{"compound": "Bi2CdSr2", "space_group": "Cmc2_1, #36", "method": "r2SCAN+SOC", "volume [Å3/atom]": 35.7}